Calculated properties

- beta-quartz germanium dioxide (P6222): HSE electron effective mass m* 0.39 mₑ